## monoclinic Cu3Hf5In3Pt2Sn2 [Cm, no. 8]
r²SCAN+rVV10 results
volume: 20.1 Å³ per atom

## monoclinic C3N10Sc6 [C2/m, no. 12]
the RPA on formation and cohesion (on r²SCAN's orbitals) results
formation energy by the RPA: -1.23 eV per atom
cohesive energy by the RPA: 6.10 eV per atom

## triclinic Ca7F48Nb8Sn [P1, no. 1]
r2SCAN meta-GGA results
formation energy: -3.53 eV per atom

## (110)-oriented hexagonal SV surface [P63/mmc, no. 194]
r2SCAN meta-GGA results
ionization potential: 4.88 eV

## triclinic CuO8Tc2 [P-1, no. 2]
r²SCAN+U+rVV10 results
volume: 14.2 Å³ per atom

## PdGe2 [Pnnm]
r2SCAN meta-GGA results
volume: 17.6 Å³ per atom

## (110)-oriented monoclinic LiOs4Ta5 surface [C2/m, no. 12]
r2SCAN meta-GGA results
work function: 3.61 eV

## orthorhombic Ge24Ta11Tc [C222, no. 21]
GGA-PBEsol results
shear modulus: 116 GPa
Young's modulus: 283 GPa

## orthorhombic BeTe [Pnma, no. 62]
HSE06+D3 results
net magnetic moment: 0.00 μB per atom

## triclinic AlGaGdLuO6 [P-1, no. 2]
HSE06 hybrid DFT results
remark: the magnetic order is undecided
net magnetic moment: 0.00 μB per atom

## (0001)-oriented rhombohedral S2Sb2Se surface [R-3m, no. 166]
r²SCAN+rVV10 results
ionization potential: 5.91 eV

## RhO(OH) [P63mc], no spin
r²SCAN+rVV10 results
formation energy: -1.00 eV per atom